Computed values

V5Pd [Cmmm], P = 1.5 GPa by rev-vdW-DF2 => calculated bandgap 0.00 eV